Computed values

Within r2SCAN+rVV10, Y₈AsP₃Te₃ in #166 is found to have a DOS(EF) of 0.44 per eV per atom. La2Ag3Zn4In in P-4m2 was studied in r2SCAN meta-GGA, where its DOS(EF) equals 0.73 per eV per atom. Within r2SCAN meta-GGA, V₂Pd₈Cu in #71 is found to have a DOS(EF) of 0.52 per eV per atom. YNiCu₂Ga₄ in #166 was studied in r2SCAN meta-GGA, where its DOS(EF) equals 0.37 per eV per atom. Na₃Pd₃In₂ in #189 was studied in r2SCAN meta-GGA, where its DOS(EF) equals 0.39 per eV per atom. SrAg₃Al₂ in #63 was studied in r2SCAN meta-GGA, where its DOS(EF) equals 0.35 per eV per atom. Within r2SCAN+rVV10, CuSc₆Br₁₀ in #2 is found to have a DOS(EF) of 0.41 per eV per atom. Within r2SCAN meta-GGA, Hf4In5Al in P4/m is found to have a DOS(EF) of 0.47 per eV per atom. Nb6InSn in Pm-3 was studied in r2SCAN meta-GGA, where its DOS(EF) equals 1.49 per eV per atom. Within r2SCAN meta-GGA, Sr2PtZn3Al4 in P-4m2 is found to have a DOS(EF) of 0.43 per eV per atom. ScTiIr2 in P4/mmm was studied in r2SCAN meta-GGA, where its DOS(EF) equals 0.88 per eV per atom. CoPd in #65 was studied in r2SCAN meta-GGA, where its DOS(EF) equals 0.93 per eV per atom. Sc₅Pt₂Sb in #140 was studied in r2SCAN meta-GGA, where its DOS(EF) equals 0.65 per eV per atom. CaPt₂Sn₄ in #62 was studied in r2SCAN meta-GGA, where its DOS(EF) equals 0.42 per eV per atom. CaIn₅ in #71 was studied in r2SCAN meta-GGA, where its DOS(EF) equals 0.42 per eV per atom. MnGaGe in I4/mmm was studied in r2SCAN meta-GGA, where its DOS(EF) equals 0.53 per eV per atom.